Calculated properties

When wurtzite GaN with Hf on 12.5% of the cation sites and compensating vacancies on 4.17% of the cation sites (stress-free, one quasi-random Ga40Hf6N48 cell) is calculated with DFT (LDA) (remark: not checked against measurements), the clamped static relative permittivity perpendicular to the c axis is 10.32 and the εzz (static, z ∥ c) at constant strain is 15.06. We ran PBEsol + dilute-defect thermodynamics on Ni vacancy in Ni3Si [Pm-3m] (remark: not checked against measurements) and found that its E_f,eff (low T, stoichiometric composition) is 1.58 eV. We ran r2SCAN ΔSCF on r2SCAN+rVV10 geometries on a C atom (in C3H9O3Si; bonded to 3 H and O; one of 3 alike) of the adsorbed product of the step O-H* + SiPh(OMe)3 → O-Si(OMe)3* + C6H6 on amorphous SiO2 surface at a coverage of 4.1 OH per nm² (coverage 0.69 per nm²) (remark: not checked against measurements; one small patch, and a learned potential made the glass; the surface is metastable, as it has a lower form; the product may have lower forms) and found that its core-level C 1s binding-energy shift (relative to C bonded to 3 H and O in gaseous SiPh(OMe)3) is 0.05 eV, its initial-state part of the C 1s shift (relative to C bonded to 3 H and O in gaseous SiPh(OMe)3) is 0.55 eV and its final-state (screening) part of the C 1s shift (relative to C bonded to 3 H and O in gaseous SiPh(OMe)3) is -0.50 eV. We ran PBEsol on HSE06 geometries on an oxygen divacancy (V_O–V_O) in hafnium zirconate [Pc, #7] (polar orthorhombic phase, Hf and Zr in alternate (001) planes, charge +1, spin 1/2, on the O site with 1 Hf and 2 Zr at a mean 2.11 Å and the O site with 2 Hf and 2 Zr at a mean 2.19 Å, about C1 symmetry, nucleus: Zr with 5 O at 2.03 to 2.29 Å, 3.93 Å from the atom with the most spin) (remark: the isotropic part lacks core polarization) and found that its Zr-91 spin-dipolar hyperfine constant A_dip (A∥ = A_iso + 2A_dip) is -9.72 MHz. We ran ωB97M-V//PBE0-D3(BJ) on the gas-phase reaction CoCp(CO)2 → Co(CO)2 + Cp (remark: not checked against measurements; unsure, as CCSD(T) disagrees) and found that its molar enthalpy of reaction at 298 K is 325.6 kJ/mol. When a pair made of a substitutional zinc atom and a substitutional zinc atom (Zn_Si–Zn_Si) in diamond cubic elemental silicon [Fd-3m, #227] (charge +1, spin 1/2, about C2h symmetry, nucleus: Si with 4 Si at 2.35 to 2.36 Å, 3.79 Å from the atom with the most spin, mean of 4 alike) is calculated with DD-PBE0 on HSE06 geometries (remark: probably depends on the cell's size; sensitive to the k-mesh; the isotropic part lacks core polarization), the ²⁹Si isotropic hyperfine coupling constant is -3.21 MHz and the anisotropic ²⁹Si hyperfine constant b (A∥ = a + 2b) is -2.70 MHz. We ran rev-vdW-DF2 on the decomposition of SiF3* into SiF2* and F* over Ni/Si-terminated NiSi(010) (lattice constants ordered b < a < c) (remark: not checked against measurements) and found that its reaction energy at infinite separation of the adsorbed species is -0.31 eV. We ran r2SCAN+rVV10 on polar orthorhombic (Pca21) HfO2 with Te on 12.5% of the cation sites (stress-free, one quasi-random Hf28Te4O64 cell, lowest unconstrained path found for polarization reversal in 32 formula units) and found that its saddle-point volume per cation site is 33.92 Å³ and its calculated electronic band gap (at the transition state) is 3.46 eV. When Hf_Sc at the (111) APB in scandium trialuminide [Pm-3m, #221] (with a shift of 1/2[1-10]) is calculated with DFT-r2SCAN (remark: not checked against measurements), the ΔE_seg (site adjacent to the fault plane, nearest position, negative = segregation favored) is -0.152 eV and the change in fault energy per 1% of sites, estimated for a dilute random solid solution is -2.0 mJ/m². When an O vacancy near the interface of monoclinic HfO2(001) on amorphous SiO2 (1.5 Å into the monoclinic HfO2 from interface 1, total charge 0, reaction: the O vacancy + H2 → 2 H on its cations) is calculated with DFT-r2SCAN (remark: one path at one site in one model; the H2 is bound to the site; the start was held apart, and is no minimum; a doubtful saddle; no saddle lies above both ends; only H's modes are counted; not checked against measurements), the ZPE correction to Ea,fwd with ordinary hydrogen (protium) is 0.000 eV, the zero-point correction to the forward migration or reaction barrier for ²H is 0.000 eV, the ΔE_ZPE,rev (H) is 0.048 eV, the zero-point shift of the backward barrier, ²H is 0.034 eV, the zero-point energy contribution to ΔE of reaction, with hydrogen is -0.048 eV and the ZPE correction to the reaction energy (D) is -0.034 eV. When a pair made of a chlorine dopant on an oxygen site and an oxygen vacancy (Cl_O–V_O) in monoclinic zirconium oxide [P2_1/c, #14] (charge +3, on the O site with 3 Zr at 2.05 to 2.16 Å, atom: Cl with 4 Zr at 2.51 to 2.86 Å and 6 O at 2.64 to 3.11 Å, part of the defect) is calculated with HSE06 ΔSCF on r2SCAN geometries (remark: such values missed their lab check, which had only other elements), the Cl 2p core-level binding energy shift relative to substitutional Cl on the O site in charge state +1 is 0.75 eV. We ran r2SCAN on r2SCAN+rVV10 geometries on one NH3 molecule in amorphous hydrogenated silicon carbonitride (a-SiCN:H) containing 39 at.% hydrogen (Si36N22C28H54 model) (at one cell's bottleneck, in a ring of 13 Si, 10 C and 3 N atoms, centred 1.84 Å from the nearest atom of the undisturbed glass, closest contact H to H 2.01 Å) (remark: not checked against measurements; the glass is a bond-switching model) and found that its percolation barrier for permeation through the glass, measured from the free gas is 0.58 eV and its activation energy for diffusion, from the most stable site to the top of the easiest path through the glass is 0.88 eV. When the gas-phase dissociative ionization e⁻ + SiMe2(SiH3) → SiMe2 + SiH3⁺ + 2 e⁻ is calculated with CCSD(T)//ωB97X-D3(BJ) (remark: not checked against measurements), the thermodynamic threshold energy at 0 K is 10.33 eV. When the As–Ba pair (neutral atoms, isolated) (lowest electronic state found, spin-unrestricted) is calculated with scalar-relativistic ωB97M-V (remark: unlike r2SCAN's), the number of excess majority-spin electrons at a distance of 0.7 Å is 1. We ran r2SCAN+rVV10 on an unsupported (110) nanosheet comprising 3 cationic layers of orthorhombic Pbcn-HfO2 (indexed on a 4.9 × 5.7 × 5.2 Å cell, bare) (remark: not checked against measurements) and found that its interlayer spacing between cation layers 1 and 2 (numbered from the surface, averaged over both faces) is 3.689 Å. When ZnO in the NaCl (B1) structure containing 16.7% strontium on the metal sites (stress-free, one quasi-random Zn40Sr8O48 cell) is calculated with r2SCAN+rVV10 (remark: this method missed its lab check), the energy above the wurtzite phase is 132.6 meV per formula unit. We ran B3LYP-D4/C-PCM on the wet-etch step in which aqueous HF2⁻ breaks the Ge-Si bond of the SiGe cluster model GeH2(OH)-SiH3 (3 further explicit waters, etchant at 1 mol/L, direct path with no adduct) (remark: this method missed its lab check; ωB97M-V's barriers for Ge and SiGe are far above those from measured etch rates) and found that its rise in G at 25 °C evaluated between the same two points as the ωB97M-V barrier is 162.6 kJ/mol. When an In atom (neighbours O at 2.10, 2.11, 2.16, 2.19 and 2.25 Å; nearest metal Zn at 3.18 Å; 3.46 Å from the defect) at an O vacancy (charge +1; the missing O was bonded to 3 Ga; nearest metals Ga at 1.9 Å, Ga at 1.9 Å, Ga at 2.2 Å, Ga at 2.9 Å and Zn at 3.4 Å) in amorphous InGaZnO4 (cooled at 3 K/ps) is calculated with DFT-r2SCAN (remark: a learned potential made the glass; this form is never the stable one in HSE06), the Ns↑ − Ns↓ in the atom's PAW sphere is -0.001 electrons, the p-orbital spin population in the atom's PAW sphere is -0.001 electrons and the d-orbital spin population in the atom's PAW sphere is 0.000 electrons. When oxygen vacancy defect in an amorphous ZrO2 capacitor with top and bottom TiN(001) electrodes and 5.2 more oxygen atoms per nm² (4.1 Å from the electrode's outer plane at interface 1, in the amorphous ZrO2, at a site bonded to 3 Zr, 8.6×10¹³ per cm²) is calculated with DFT-r2SCAN (remark: one site in one model; only metastable here; includes a wider rearrangement of the stack; not checked against measurements), the formation energy with EF at the electrode Fermi level, relative to O2 molecules is 4.74 eV, the scavenging energy to move this site's O into the electrode (negative if favourable), on an inner site of the electrode's N, which is pushed towards the interface or into it is 4.55 eV, the scavenging energy for moving this site's O into an existing N vacancy in the electrode (negative = favourable) is 0.00 eV and the O transfer energy from this site to the nearer interface (negative = favourable) is 3.60 eV. We ran HSE06 (relaxed in HSE06) on O interstitial in amorphous In-Ga-Zn-O (In:Ga:Zn = 2:1:1) (at a site where it rests at charge 0 as a peroxide ion, with O bonded to In at 2.12 Å, In at 2.22 Å, and O bonded to Zn at 2.01 Å, In at 2.16 Å) (remark: a learned potential made the glass; not checked against measurements, and a related check on crystals missed; the RPA puts such levels lower in energy; one site in one model) and found that its transition level (0/−2) below Ec is 0.39 eV. We ran DFT-r2SCAN on B4 Ta3 [Immm, #71] (r2SCAN structure, axes a < b < c) and found that its vF (Fermi-surface average) is 8.09 ×10⁵ m/s. We ran LAK ΔSCF on r2SCAN geometries on an N atom (bonded to 6 Ti at 2.11 to 2.14 Å; 3.5 Å from the defect's centre; 4.3 Å into the electrode from the electrode's outer plane) at interstitial H (3.2 Å into the electrode from the electrode's outer plane) in a stack of amorphous HfO2 film with TiN(001) top and bottom electrodes and 5.2 × 10¹⁴ cm⁻² of extra oxygen (remark: atoms' shifts narrowly missed their lab check; one small model of the interface; the stack has a lower, rebuilt form) and found that its N 1s chemical shift relative to the same atom in the absence of the defect is -0.05 eV. When an ordered monolayer of the phosphonic acid C8H19O3P (R-PO(OH)2 → RPO3* + H2, R = octyl) on clean Cu(100) is calculated with r2SCAN+rVV10 on rev-vdW-DF2 geometries (remark: this kind of calculation missed its lab check), the energetically most favorable coverage on a per-molecule basis (out of 3.94, 4.51 and 5.26) is 3.94 molecules/nm². When an O atom (bonded to 2 In and 1 Ga; 1.81 Å from the defect) at interstitial H (charge +1; as a hydroxyl; nearest metals Ga at 2.5 Å, In at 2.5 Å, In at 2.5 Å, Zn at 2.7 Å and In at 3.3 Å) in amorphous In-Ga-Zn oxide (In:Ga:Zn = 4:1:1) is calculated with DFT-r2SCAN (remark: such values missed their lab check; a learned potential made the glass), the ¹⁷O NMR quadrupolar coupling parameter C_Q is 2.39 MHz and the η (EFG) is 0.81. We ran ωB97M-V//r2SCAN+rVV10 on the reaction N-H* + AlHMe2 → N-AlMe2* + H2 (AlHMe2 = hydridodimethylaluminium) on a-Si3N4 with 4.3 NH2/nm² and 4.3 NH/nm² (1.16 nm² cell) (remark: not checked against measurements; its edge-sharing tetrahedra may be unusually reactive; one patch of a glass that a learned potential made; the gaseous product is hardly bound there; the slab has a lower form) and found that its ΔE, separated reactants → adsorbed products is -1.20 eV. We ran RPBE ΔSCF on r2SCAN+rVV10 geometries on a Si atom (in C6H14NSi; bonded to N, and to 3 Ru of the surface) of reacted SiH3(NiPr2) (split into C6H14NSi (on Ru) and 3 × H (on Ru)) on clean Ru(0001) (coverage 0.99 per nm²) (remark: not checked against measurements; other products may be lower) and found that its vacuum-referenced Si 2p3/2 BE shift (adsorbate-free substrate's work function added) from the gas-phase SiH3(NiPr2) value for Si with bonds to 3 H and N is -2.30 eV. We ran DD-PBE0 on HSE06 geometries on interstitial aluminum (Al_i) in corundum (aluminium oxide) (charge -2, spin 1/2, about C3 symmetry, nucleus: O with 4 Al at 1.83 to 2.00 Å, 2.75 Å from the atom with the most spin, mean of 3 alike) (remark: the state is in doubt) and found that its isotropic hyperfine interaction with the oxygen-17 nucleus is -2.23 MHz, its anisotropic ¹⁷O hyperfine coupling constant b (A∥ = a + 2b) is -0.54 MHz, its ¹⁷O NQCC is 3.33 MHz and its spin density integrated over the atom's Voronoi cell is 0.003 electrons. We ran r2SCAN+rVV10 on the reaction GaCH3(g) → GaCH3* (adsorption of a growth species) on clean GaP(110) (1.25 nm² cell) (remark: its k-points omit Γ, so the gap may be too wide) and found that its highest occupied level of the slab (before adsorption, relative to vacuum) is -5.79 eV, its lowest unoccupied level of the slab (before adsorption, relative to vacuum) is -3.92 eV, its highest occupied level of the slab (with the molecule adsorbed, relative to vacuum) is -5.42 eV and its lowest unoccupied level of the slab (with the molecule adsorbed, relative to vacuum) is -3.61 eV. When hydrogen in an interstitial position (H_i) in zinc-blende gallium(III) arsenide [F-43m, #216] (charge 0, spin 1/2, about C3v symmetry, nucleus: Ga with 4 As at 2.44 to 2.46 Å, 5.86 Å from the atom with the most spin, mean of 3 alike) is calculated with PBEsol on HSE06 geometries (remark: this charge is never the stable one; the isotropic part lacks core polarization), the A_iso(⁶⁹Ga) is 120 MHz and the Ga-69 dipolar hyperfine constant A_dip (A∥ = A_iso + 2A_dip) is 2.28 MHz. When a copper dopant on a silicon site (Cu_Si) in 3C-carborundum (in its lowest form at each charge) is calculated with DFT-r2SCAN (remark: the spin is unsure; not checked against measurements), the min eig(Pij), elastic dipole tensor, q = -1, EF − E_VBM = 0 (positive for expansion) is 2.5 eV, the intermediate principal value of the elastic dipole tensor (positive = expansive) for charge state -1, Fermi level at the VBM is 2.8 eV and the largest eigenvalue of the defect force-dipole tensor at charge -1, with the Fermi level at the valence band edge (positive when the defect expands the lattice) is 9.9 eV. When the initial uptake of (cyclopentadienyl)tris(dimethylamido)hafnium after the inhibitor 3-hexyne (100 Pa; a layer with a one-molecule gap in each cell wherever it stays) on pair of bare Ru(0001) and, as its reference, amorphous HfO2 with 6.7 OH/nm² (precursor at 10 Pa) is calculated with transition-state theory on r2SCAN+rVV10 (no better than guessing on published processes) (remark: this method missed its lab check on sticking probabilities; first steps on ideal surfaces, not a film's selectivity; one patch of a glass that a learned potential made; this approach missed its lab check on selectivity; uptake on Ru(0001) is rough), the log10 of the ratio of the uptake rate on Ru(0001) to that on HfO2 at 150 °C is -12.4, the log10 of the ratio of the uptake rate on Ru(0001) to that on HfO2 at 250 °C is -12.1 and the log10 of the ratio of the uptake rate on Ru(0001) to that on HfO2 at 350 °C is -11.9. When the gas-phase dissociation GeCl2(NCMe) → GeCl2 + MeCN (NCMe: acetonitrile) is calculated with CCSD(T)//ωB97X-D3(BJ) (remark: not checked against measurements), the bond dissociation energy at 0 K is 0.45 eV.